Simulation summary

Compound  Symmetry  System  Method  Remark  Result
Ga in place of one Mo atom 0.1 Å below the Mo/Si-terminated tetragonal MoSi2(110) surface  -  -  rev-vdW-DF2  this method missed its lab check on pure metals  reaction energy of Ga-for-Mo substitution by GaH3 gas, with 3/2 H2(g) and solid Mo as by-products -0.50 eV; segregation energy relative to the equivalent site 4.6 Å below the surface (negative if this site is favored) -3.04 eV
silicon substituted for titanium at the coherent interface between C54-phase TiSi2(001) and oxygen-terminated alpha-quartz SiO2(0001)  -  1 antisite per 0.59 nm², 1:1 surface-cell coincidence, twist 0.1°, SiO2 strain -2.9% and -3.4%, axes set so that a < b < c  r²SCAN  this method missed its lab check; an idealized interface, with no sites tried inside the SiO2; the host has moments that may be an artifact; the conductor would break within itself first; the fracture surfaces are metastable; the bare oxygen-rich face may have a lower form  Rice–Wang ΔW_sep per antisite atom (TiSi2 fracture surface, < 0 embrittling) -1.52 eV; ΔW_sep, antisite on the TiSi2 fracture surface, per unit area -0.41 J/m²
decomposition of adsorbed cyclo[C(CH3)(SiH3)CHCHCHCH] to adsorbed cyclo[C(CH3)(SiH2)CHCHCHCH] and adsorbed H on Si-terminated PtSi(011) (cell axes b < a < c)  -  -  optB88-vdW//rev-vdW-DF2  the same calculation in rev-vdW-DF2 missed its lab check; the barrier may be too low, as DFT didn't follow the whole path  reaction barrier measured from the adsorbed reactant 0.37 eV; saddle-point energy with respect to the gaseous reactant -1.43 eV
an isolated pair of neutral Be and Xe atoms  -  lowest electronic state found, spin-unrestricted  scalar-relativistic LDA  unlike r2SCAN's  N↑ − N↓ at 1 Å separation 0.00; N↑ − N↓ at 1.1 Å separation 0.00; N↑ − N↓ at 1.6 Å separation 0.00
amorphous In-Ga-Zn oxide (In:Ga:Zn = 1:4:1)  -  In atom (neighbours O at 2.06, 2.11, 2.14, 2.20, 2.28 and 2.62 Å; nearest metal Ga at 3.01 Å), defect-free, quenched sample 2  r²SCAN  not checked against measurements; a learned potential made the glass  initial-state In 1s binding energy relative to the average for indium in the defect-free film -0.43 eV
the reaction Al(CH3CH(CH2)CH3)(CH3)* → Al(CH3CH(CH2)CH3)* + CH3* on Al-terminated γ-TiAl(110)  -  -  harmonic transition-state theory on RPBE//rev-vdW-DF2  -  lg(k_fwd/s⁻¹) at 200 °C 12.7; lg(k_fwd/s⁻¹) at 300 °C 12.7; lg(k_fwd/s⁻¹) at 400 °C 12.7; log10(k_rev/s⁻¹) at 300 °C, per site at unit coverages 9.9
anatase TiO2:Mg,W (1 Mg and 1 W at Ti sites, 8-formula-unit cell)  -  stress-free P-42m cell, most stable atomic arrangement found, axes from the ideal anatase lattice (a ≤ b), evaluated for a single domain at 0 K with strain clamped  GGA-PBEsol  the same calculation in r2SCAN+rVV10 missed its lab check  b-axis relative permittivity between −1 and +1 MV/cm 52.3; induced dielectric polarization P_ind (E ∥ b, 1 MV/cm) 4.54 μC/cm²; b-axis energy storage density (ESD) at 1 MV/cm 2.26 J/cm³
La-doped wurtzite Al0.83Sc0.17N with La on 12.5% of cation sites  -  zero external stress, single Al34Sc8La6N48 SQS cell, concerted ferroelectric switching via layered hexagonal geometry  r²SCAN  not checked against measurements  polarisation switching barrier 205.2 meV per formula unit; energy of the switched state relative to the initial state, with the dopant sites unchanged 2.9 meV per formula unit; spontaneous polarisation along c, taken as half the switched charge 112.3 μC/cm²
amorphous form of AlOF  -  reaction Al* + 3 F* + HI(g) → Al vacancy + AlF2I(g) + HF(g) at a top Al atom (originally bonded to 4 F and 2 O), rebuilt surface, 1.39 nm² simulation cell  ωB97M-V//r2SCAN+rVV10  r2SCAN+rVV10 missed its lab check on which materials etch; one site of one small amorphous model  overall reaction energy per atom removed 5.72 eV
monoclinic IGZO  P2/m, #10  Ga_Zn–Va_Zn, Ga and Zn ordered in rows, charge 0, spin 1/2, about Cs symmetry, nucleus: O with 1 Zn at 2.02 Å and 3 In at 2.15 to 2.19 Å, 2.71 Å from the atom with the most spin  HSE  this charge is never the stable one  smallest-magnitude principal value of the ¹⁷O hyperfine tensor 6.72 MHz; oxygen-17 hyperfine interaction tensor eigenvalue with the middle absolute value 6.92 MHz; oxygen-17 hyperfine interaction tensor eigenvalue farthest from zero -25.2 MHz; A_iso^core(¹⁷O) 8.94 MHz
bare Mo(110)  -  reaction MoO2Cl2 → MoO2Cl* + Cl* at a full inhibitor layer of chlorotrimethylsilane (bound by SiMe3Cl → SiC3H9* + Cl*; 2.0 per nm²), 1.54 nm² cell, gas at 10 Pa  transition-state theory on r2SCAN+rVV10  not checked against measurements; an unconfirmed saddle; the inhibitors move aside, over an unknown barrier; the product can fall back, so it assumes a further step that takes 1 s; with estimated vibrations  log10 of the net rate per site in s⁻¹ at 250 °C, for this reaction in the absence of competing ones 2.5; log10 of the net rate per site in s⁻¹ at 400 °C, for this reaction in the absence of competing ones 2.0; log10 of the net rate per site in s⁻¹ at 550 °C, for this reaction in the absence of competing ones 1.6
In-Ga-Zn oxide (amorphous, 3:1:1 metal atomic ratio)  -  metal atom (of those within 4 Å) whose 1s level changes most at interstitial H (charge +1)  r2SCAN ΔSCF  not checked against measurements; a learned potential made the glass; some sites include a lasting rearrangement of the glass  1σ of the In 3d CLS (N = 11 sites with In as that atom) 0.17 eV
N_O in amorphous In-Ga-Zn-O (In:Ga:Zn = 4:1:1)  -  O site, original bond lengths Ga–O 2.00 Å, Zn–O 2.07 Å, In–O 2.27 and 2.30 Å  r²SCAN  a learned potential made the glass; not checked against measurements, and a related check on crystals missed; one site in one model  energy change on filling the oxygen vacancy from ½N2 (charge +2 before and -1 after, Fermi level at the conduction band edge, negative if favourable) 2.82 eV
cubic zinc(II) selenide  F-43m, #216  Br substituting for Se at the (111) coherent twin boundary, ortho-twin, in the +1 charge state  r²SCAN  not checked against measurements  dopant segregation energy at the site closest to the fault plane, taken from the side of the polar fault with the lower dopant energy, negative values meaning segregation is favored -0.013 eV
dried amorphous SiO2 surface exposing strained Si sites (free OH density 1.4 nm⁻²)  -  butanethiol adsorbed, supercell area of 1.45 nm²  transition-state theory on ωB97M-V//r2SCAN+rVV10  not checked against measurements; one patch of a glass that a learned potential made; the slab has a lower form  kB T² d ln k_des/dT for molecular desorption at 250 °C 1.05 eV; log10 of the rate constant for non-dissociative desorption in s⁻¹ at 150 °C 5.7; log10 of the rate constant for non-dissociative desorption in s⁻¹ at 250 °C 8.1; log10 of the rate constant for non-dissociative desorption in s⁻¹ at 350 °C 9.7; log10 of the rate constant for non-dissociative desorption in s⁻¹ at 450 °C 10.8
Ba-doped rock-salt MgO (4 Ba replacing Mg in 16 formula units)  -  single SQS realization, relaxed to zero stress then held at constant strain, P1 symmetry, a ≤ b ≤ c in the pseudocubic frame, monodomain state at 0 K  r2SCAN+rVV10 with PBEsol's Born charges and ε∞  this method missed its lab check; the rock-salt cell is probably only metastable; the rock-salt cell is partly reconstructed; r2SCAN+rVV10 misses the rise in permittivity seen in real (Be,Mg)O films  Tr(ε_static)/3 14.6; static κ along the a axis 17.2; static permittivity εb 12.5; static dielectric constant along c 14.3
cubic scandium trialuminide  Pm-3m, #221  substitutional Nb on the Al site at a superlattice intrinsic stacking fault on the (111) plane, 1/3[-1-12] translation across the fault plane  r²SCAN  -  nearest-neighbor distance of Nb on the site nearest the fault plane 2.793 Å; niobium Bader net charge away from the fault (bulk-like site) -0.39 e; nearest-neighbor distance of Nb far from the fault 2.826 Å; relaxation volume Ω_rel in the bulk-like region distant from the fault 7.2 Å³
bare β-Si3N4(10-10)  -  surface Si atom (bonded to 3 N, and to F of the adsorbate; 0.4 Å above the adsorbate-free surface's top heavy atom) beside reacted HF (split into F (on Si) and H (on N)), coverage 0.76 per nm²  HSE06 ΔSCF on r2SCAN+rVV10 geometries  its lab check passed, but had no case like this; other products may be lower  Si 2p3/2 core-level binding energy (CLBE, from the surface's pre-adsorption vacuum level, aligned to one measured peak) 108.30 eV; ΔBE(Si 2p3/2) vs. the substrate peak 0.87 eV
N_O in amorphous In-Ga-Zn-O (In:Ga:Zn = 1:1:4)  -  q = 0, d(N–Ga) = 1.86, 1.88 Å, d(N–Zn) = 1.94 Å  r²SCAN  a learned potential made the glass  Bader charge q_Bader of that N -1.24 e
Σ17 (530)[001] symmetric tilt grain boundary in β-Sn  -  -  GGA-PBEsol  not checked against measurements; the work of separation may be too high; may depend on the cell's size; the boundary is a wide layer  work of separation, W_sep 0.95 J/m²
amorphous HfO2 with 6.7 F per nm²  -  MoF6 adsorbed, 1.19 nm² cell  rev-vdW-DF2//r2SCAN+rVV10  not checked against measurements; includes a rearrangement of the surface; one patch of a glass that a learned potential made; the slab has a lower form  ΔE_ads for the molecularly adsorbed state (negative = stable) -1.06 eV
W(110) (clean surface)  -  tris(dimethylamino)silane adsorbed on a full inhibitor layer of butanethiol (bound by BuSH → C4H9* + S* + ½ H2; 2.7 per nm²), less one molecule per cell,, supercell area of 1.48 nm²  transition-state theory on rev-vdW-DF2//r2SCAN+rVV10  not checked against measurements; with estimated vibrations  kB T² d ln k_des/dT for molecular desorption at 250 °C 0.71 eV; log10 of the rate constant for non-dissociative desorption in s⁻¹ at 150 °C 9.8; log10 of the rate constant for non-dissociative desorption in s⁻¹ at 250 °C 11.5; log10 of the rate constant for non-dissociative desorption in s⁻¹ at 350 °C 12.6
an O vacancy in amorphous In-Ga oxide (In:Ga = 1:2)  -  -  HISS + transition-state theory with r2SCAN prefactors  a learned potential made the glass; not checked against measurements  std. dev. over samples of the defect's diffusion activation energy, q = +2, 100–400 °C 0.46 eV
4H-silicon carbide  -  point defect H_i, 4H polytype, charge 0, spin 1/2, about C3v symmetry, nucleus: H with 3 Si at 1.94 Å and 3 C at 2.09 to 2.10 Å, part of the defect and with the most spin  HSE  this charge is never the stable one  ¹H principal hyperfine coupling constant (smallest in magnitude) 1054 MHz; ¹H A-tensor principal component of second-largest magnitude 1054 MHz; strongest principal component of the ¹H hyperfine interaction 1054 MHz